First-principles data

Task: estimate the r²SCAN+D3(BJ)-ATM result for B1 aluminum nitride (under biaxial strain of -3.6% in the (001) plane, other dimensions fixed).
Answer: energy difference ΔE with respect to the unstrained lattice 49.69 meV/atom and average in-plane normal stress (+ tensile, − compressive) -29.89 GPa

Task: estimate the DFT (PBEsol) result for wurtzite zinc telluride (P6$_{3}$mc) (uniaxial strain ∥ [0001]: +4.5%).
Answer: energy difference ΔE with respect to the unstrained lattice 13.88 meV/atom and uniaxial normal stress (compression negative) 3.770 GPa

Q: What does DFT-LDA give for SnGeSeTe (P2$_{1}$/m) (uniaxial strain ∥ [010]: -1%)?
A: The energy difference ΔE with respect to the unstrained lattice is 0.505 meV/atom and the uniaxial normal stress (compression negative) is -0.615 GPa.

Q: What does SevenNet-0 (machine-learned potential) give for CdIn$_{2}$SnO$_{6}$ (R3) (uniaxial strain ∥ [1-100]: +3%)?
A: The energy difference ΔE with respect to the unstrained lattice is 5.136 meV/atom and the uniaxial normal stress (compression negative) is 4.063 GPa.

Q: What does DFT (PBEsol) give for Mg$_{2}$Si (magnesium silicide) (Fm-3m) ([001] axis strained by +2.4%, remaining dimensions unchanged)?
A: The energy difference ΔE with respect to the unstrained lattice is 4.365 meV/atom and the uniaxial normal stress (compression negative) is 2.735 GPa.

Task: estimate the DFT (PBEsol) result for GeSi$_{2}$ (P-3m1) (under biaxial strain of +1% in the (0001) plane, other dimensions fixed).
Answer: energy difference ΔE with respect to the unstrained lattice 2.777 meV/atom and average in-plane normal stress (+ tensile, − compressive) 2.095 GPa

Q: What does SCAN give for 4H-germanium (+2.4% biaxial strain parallel to (11-20))?
A: The energy difference ΔE with respect to the unstrained lattice is 12.42 meV/atom and the average in-plane normal stress (+ tensile, − compressive) is 3.638 GPa.

Q: What does SevenNet-0 (machine-learned potential) give for NbNi4Ga (C2/m) (-1% biaxial strain in the (010) plane)?
A: The energy difference ΔE with respect to the unstrained lattice is 0.951 meV/atom and the average in-plane normal stress (+ tensile, − compressive) is -1.242 GPa.

Task: estimate the mBEEF result for GaBAs$_{2}$ (R3m) (+0.5% biaxial strain parallel to (10-10)).
Answer: energy difference ΔE with respect to the unstrained lattice 0.766 meV/atom and average in-plane normal stress (+ tensile, − compressive) 1.228 GPa

Task: estimate the r2SCAN meta-GGA result for RbTaSCl$_{4}$ (C2) (under biaxial strain of +2% in the (010) plane, other dimensions fixed).
Answer: energy difference ΔE with respect to the unstrained lattice 1.779 meV/atom and average in-plane normal stress (+ tensile, − compressive) 0.458 GPa

Q: What does TPSS give for Al$_{3}$AsSb$_{2}$ (I-4m2) (-3.6% biaxial strain parallel to (001))?
A: The energy difference ΔE with respect to the unstrained lattice is 21.30 meV/atom and the average in-plane normal stress (+ tensile, − compressive) is -3.560 GPa.

Q: What does LAK give for GaAlB$_{2}$N$_{4}$ (Pm) (+1.5% biaxial strain parallel to (010))?
A: The energy difference ΔE with respect to the unstrained lattice is 7.087 meV/atom and the average in-plane normal stress (+ tensile, − compressive) is 9.887 GPa.

Task: estimate the GFN1-xTB (tight binding) result for BeSe (beryllium selenide) (P4$_{2}$/mnm) (uniaxial strain ∥ [001]: +2%).
Answer: energy difference ΔE with respect to the unstrained lattice 3.708 meV/atom and uniaxial normal stress (compression negative) 3.281 GPa

Task: estimate the GFN1-xTB (tight binding) result for Ga$_{3}$Al$_{2}$BAs$_{6}$ (P3m1) (-0.8% biaxial strain parallel to (0001)).
Answer: energy difference ΔE with respect to the unstrained lattice 1.229 meV/atom and average in-plane normal stress (+ tensile, − compressive) -1.170 GPa

Task: estimate the EAM (force field) result for Cu$_{2}$Au$_{2}$Ag (C2/c) (+0.75% biaxial strain parallel to (001)).
Answer: energy difference ΔE with respect to the unstrained lattice 1.104 meV/atom and average in-plane normal stress (+ tensile, − compressive) 1.532 GPa

Q: What does DFT (PBEsol) give for wolframite-type ScNbO4 (P2/c) (+1% uniaxial strain along [001])?
A: The energy difference ΔE with respect to the unstrained lattice is 0.727 meV/atom and the uniaxial normal stress (compression negative) is 2.039 GPa.

Q: What does PBEsol+D3(BJ) give for cubic copper(I) nitride (+1.5% biaxial strain parallel to (001))?
A: The energy difference ΔE with respect to the unstrained lattice is 6.253 meV/atom and the average in-plane normal stress (+ tensile, − compressive) is 4.996 GPa.

Task: estimate the r2SCAN meta-GGA result for Ag$_{2}$CdSnSe$_{4}$ (I-42m) (under biaxial strain of +4.5% in the (110) plane, other dimensions fixed).
Answer: energy difference ΔE with respect to the unstrained lattice 35.57 meV/atom and average in-plane normal stress (+ tensile, − compressive) 4.069 GPa

Q: What does GFN1-xTB (tight binding) give for zinc blende SiGe (F-43m) ([001]–[110] shear strain: +3%)?
A: The energy difference ΔE with respect to the unstrained lattice is 3.120 meV/atom and the τ$_{shear}$ is 1.458 GPa.

Task: estimate the MS-PBEl result for GaBP2 (P3m1) (-1% uniaxial strain along [1-100]).
Answer: energy difference ΔE with respect to the unstrained lattice 1.166 meV/atom and uniaxial normal stress (compression negative) -2.279 GPa

Q: What does DFT (PBEsol) give for wurtzite silicon carbide (uniaxial strain ∥ [1-100]: -1.6%)?
A: The energy difference ΔE with respect to the unstrained lattice is 4.101 meV/atom and the uniaxial normal stress (compression negative) is -7.736 GPa.

Q: What does MACE-MPA-0 (machine-learned potential) give for Nb5Ni (Cmmm) (+2% biaxial strain in the (001) plane)?
A: The energy difference ΔE with respect to the unstrained lattice is 9.210 meV/atom and the average in-plane normal stress (+ tensile, − compressive) is 4.241 GPa.

Q: What does BEEF-vdW give for BaYSe2F (P4/mmm) (-1% biaxial strain in the (001) plane)?
A: The energy difference ΔE with respect to the unstrained lattice is 2.584 meV/atom and the average in-plane normal stress (+ tensile, − compressive) is -1.429 GPa.

Task: estimate the HSE06 hybrid DFT result for Cu3AsS4 (P-43m) (+2.4% biaxial strain in the (001) plane).
Answer: energy difference ΔE with respect to the unstrained lattice 5.630 meV/atom and average in-plane normal stress (+ tensile, − compressive) 1.992 GPa

Task: estimate the MACE-MPA-0 (machine-learned potential) result for La$_{2}$YO$_{3}$ (P-3m1) (+1.2% biaxial strain parallel to (0001)).
Answer: energy difference ΔE with respect to the unstrained lattice 3.164 meV/atom and average in-plane normal stress (+ tensile, − compressive) 2.642 GPa

Task: estimate the r2SCAN meta-GGA result for BaZnBO3F (P-6) (+3% biaxial strain in the (11-20) plane, other dimensions held).
Answer: energy difference ΔE with respect to the unstrained lattice 14.00 meV/atom and average in-plane normal stress (+ tensile, − compressive) 5.065 GPa

Task: estimate the r2SCAN meta-GGA result for GeC (R-3m) (-0.5% biaxial strain in the (0001) plane).
Answer: energy difference ΔE with respect to the unstrained lattice 0.951 meV/atom and average in-plane normal stress (+ tensile, − compressive) -2.350 GPa

Task: estimate the PET-OMat-S (machine-learned potential) result for ZnAl4As4S (R3m) (+2.4% biaxial strain in the (0001) plane, other dimensions held).
Answer: energy difference ΔE with respect to the unstrained lattice 12.78 meV/atom and average in-plane normal stress (+ tensile, − compressive) 3.520 GPa

Q: What does r2SCAN meta-GGA give for AcAg$_{2}$BS$_{4}$ (I222) ([100] axis strained by -3.6%, remaining dimensions unchanged)?
A: The energy difference ΔE with respect to the unstrained lattice is 10.11 meV/atom and the uniaxial normal stress (compression negative) is -4.609 GPa.

Q: What does CHGNet 0.3.0 (machine-learned potential) give for SnSi$_{3}$ (R-3m) (+3% biaxial strain parallel to (0001))?
A: The energy difference ΔE with respect to the unstrained lattice is 8.406 meV/atom and the average in-plane normal stress (+ tensile, − compressive) is 2.157 GPa.

Task: estimate the SevenNet-0 (machine-learned potential) result for PdPt$_{2}$Bi$_{2}$ (R-3m) (under biaxial strain of +2% in the (0001) plane, other dimensions fixed).
Answer: energy difference ΔE with respect to the unstrained lattice 10.81 meV/atom and average in-plane normal stress (+ tensile, − compressive) 3.668 GPa

Q: What does DFT-LDA give for LaNiBi (F-43m) (+3.6% shear strain between [001] and [110])?
A: The energy difference ΔE with respect to the unstrained lattice is 2.849 meV/atom and the τ$_{shear}$ is 1.050 GPa.